Computed values

[transition-state theory on rev-vdW-DF2//r²SCAN+rVV10] bare Ru(0001), (cyclopentadienyl)tris(dimethylamido)hafnium adsorbed on a full inhibitor layer of benzotriazole (bound by benzotriazole → C6H5N3*; 1.9 per nm²), less one molecule per cell,, 1.57 nm² cell, gas at 10 Pa (remark: not checked against measurements; with estimated vibrations): log10(θ) at adsorption-desorption equilibrium for the intact molecule, 250 °C, reactions ignored = -7.5
[DD-RSH-CAM] wurtzite AlN (space group P63mc), Nb on Al's site: ZPL for capture of a valence-band hole (initial charge state +1) = 3.27 eV, relaxation energy for hole capture in charge state +1 = 0.84 eV, average phonon energy for hole capture in charge state +1 = 89 meV, lower-bound estimate of the Huang–Rhys parameter S for hole trapping in charge state +1 = 9.4, classical hole capture barrier from the configuration coordinate diagram (initial charge +1) = 1.77 eV, emission peak energy for radiative hole capture in charge state +1 = 2.43 eV
[RPBE on rescaled r²SCAN geometries] CoSi₂ (space group Fm3̄m, No. 225), freestanding 2.45-nm-thick (111)-oriented thin film, atomic layers: 24, termination: Si on Co (both surfaces), as-cut outer layer spacing: 0.77 Å (remark: not checked against measurements): E − E_bulk per atom at 0 K = 0.087 eV per atom, excess energy per unit nominal surface area at 0 K = 1.33 J m⁻²
[r²SCAN+rVV10] monolayer h-BN, etch step F2(g) → F (near the surface, with no covalent bond to it) + F (on 1 B) (F2 breaking its F-F bond), 1.35 nm² surface cell (remark: a structure isn't fully relaxed): change in zero-point energy from the separated reactants to the product = -0.05 eV
[HSE06] monoclinic HfO₂, arsenic incorporated on the oxygen sublattice (As_O), at the O site with 4 Hf neighbors (average distance 2.20 Å), spin moment 0 μB in the +5 charge state and 1 μB in the +4 charge state, with the +5 charge state in a metastable structure (remark: it has rearranged away from the named sites; one charge is never the lowest (negative U); an unsure charge correction; such values missed their lab check): structural relaxation energy of the q = +5 state from the atomic positions of the q = +4 state = 1.59 eV, Huang–Rhys factor in charge state +5, starting from the geometry of charge state +4 = 58, ħω_eff, charge state q = +5, along the +5/+4 configuration coordinate = 24 meV, structural relaxation energy of the q = +4 state from the atomic positions of the q = +5 state = 2.79 eV, Huang–Rhys factor in charge state +4, starting from the geometry of charge state +5 = 120, ħω_eff, charge state q = +4, along the +5/+4 configuration coordinate = 22 meV
[r²SCAN-D4/SMD//B3LYP-D4] scission of the Si-N bond of Si(NHSiH₃)(NH₂)₂-NH₂ (a Si3N4 model cluster) by OH⁻ in aqueous solution, 3 additional explicit water molecules, 1 M etchant, associative mechanism (remark: this method missed its lab check; in ωB97M-V/SMD it lies below a neighboring minimum, so is no barrier from that side): TS3 free energy vs. free reactants (Si-N bond rupture, 25 °C) = 15.2 kJ/mol
[r²SCAN] O-site Cl in amorphous Ga-Zn mixed oxide ([Ga]:[Zn] = 1:5), O site with d(O–Ga) = 1.84 Å and d(O–Zn) = 1.96, 2.06, 2.15 Å in the defect-free cell, εF at CBM, μ = ½E(Cl₂) and ½E(O₂) (remark: a learned potential made the glass; not checked against measurements; one site in one model; the ion has left its site, so it's more like an interstitial near a neutral vacancy): charged-state formation energy (q = -1) = 1.99 eV
[harmonic transition-state theory on optB88-vdW//rev-vdW-DF2] cyclo[CH(SiI₃)CHCHCHCH]* ⟶ (Cp)* + SiI₃* on NiSi(111) with mixed Ni/Si termination (remark: the same calculation in rev-vdW-DF2 missed its lab check on barriers): log10 k_fwd (s⁻¹) at 200 °C = 6.8, log10 k_fwd (s⁻¹) at 300 °C = 7.9, log10 k_fwd (s⁻¹) at 400 °C = 8.7, base-10 logarithm of the per-site reverse rate constant in s⁻¹ at 300 °C and unit coverages = -2.0, log10 of the reactive sticking probability at 300 °C = 0.0